Calculated properties

[r2SCAN] tetragonal MnGa14SnAs16 (I-42m), (112) facet (remark: perhaps lowered by a distortion): surface energy per unit area = 0.9 J/m²
[r2SCAN+rVV10] rhombohedral CsPd2S3 (R-3m): elastic shear modulus = 16 GPa, Young modulus = 42 GPa
[r2SCANh] triclinic Hf8Zr12O37S (P1): theoretical lowest direct bandgap = 1.85 eV, mass density = 7.50 g/cm^3, decomposition energy ΔEd (compound minus competing phases) = 92 meV/atom
[RPBE] orthorhombic Ni4ZnB4 (Immm), (001) facet: ΔE_H (RPBE) = 0.05 eV, ΔE_S (RPBE) = -1.41 eV, RPBE adsorption energy difference E_ads(H) − E_ads(S) = 1.46 eV
[r2SCANh] Cu17In9Ga9RhO36 (P3m1): average volume per atom = 12 Å³/atom
[r2SCAN] orthorhombic HfSi2N4 (Pnma): theoretical bandgap energy = 1.1 eV
[r2SCAN] CuPt2O3 (P2/m): mass density = 11.37 g/cm^3, decomposition energy ΔEd (compound minus competing phases) = 43 meV/atom, cohesive energy per atom = 4.53 eV atom⁻¹, electronic DOS g(EF) = 0.24 per eV per atom
[r2SCAN] hexagonal Hf4PbB7 (P-6m2): total magnetic moment per atom = 0.0 μB per atom
[HSE06] Ba2Be2Al2O7 (P312): theoretical lowest direct bandgap = 5.77 eV
[r2SCAN+rVV10] triclinic Zn3AsTe2 (P1): bulk modulus K = 53 GPa
[r2SCAN] cubic MgSeO3·3H2O (P213): ΔEf = -1.3 eV atom⁻¹
[r2SCAN] orthorhombic Ba3SrAl8 (Pmm2): bulk modulus K = 40 GPa
[r2SCAN] MnCoNiGe (P4/nmm): ΔEf = -0.3 eV atom⁻¹
[r2SCAN] HfTi2N2 (Immm), (103) surface: surface energy per unit area = 1.8 J/m²
[r2SCAN+rVV10] KGaSe2 (I4/mcm): ΔEf = -1.1 eV atom⁻¹
[HSE06] GaNbO4 (C2/m) (remark: without LO-TO splitting): highest phonon wavenumber at q = 0 (without LO–TO splitting) = 937 cm⁻¹
[r2SCAN+U] orthorhombic Mg3CdV4F16 (Imm2) (remark: the magnetic order is undecided): maximum magnetic moment on an individual atom = 2.29 μB, μ_0M_s = 0.00 T, min(E_non-FM) − EFM = -1 meV per magnetic atom
[HSEsol] Sr7Sn23Sb2O32 (P1): theoretical E_gap with SO coupling = 0.88 eV, mass density = 5.97 g/cm^3, decomposition energy ΔEd (compound minus competing phases) = 138 meV/atom
[r2SCAN] monoclinic Ni26Pt4Au2GaGe30B (Pm): ΔEf = -0.2 eV atom⁻¹
[r2SCAN+rVV10] monoclinic SnAs (tin arsenide) (C2/m): theoretical bandgap energy = 0.3 eV
[the study of a defect in DD-RSH-CAM (with r2SCAN+rVV10's lattice and size correction)] trigonal CdAs2O6 (cadmium metaarsenate) (P321), H_i: DD-RSH-CAM formation energy of H_i⁺ at the VBM referenced to H2 gas = -3.90 eV
[r2SCAN+rVV10] triclinic Cs3SeS4 (P-1): total magnetic moment per atom = 0.0 μB per atom
[r2SCAN] orthorhombic Tl3NbS4 (Pnma): electronic part of the relative permittivity at the r²SCAN level = 6.48
[the study of adsorption in BEEF-vdW (on RPBE's structures)] trigonal Sc2InB3 (P-3m1), (0001) facet, slab: large: BEEF-vdW ensemble spread of the O* binding energy = 0.25 eV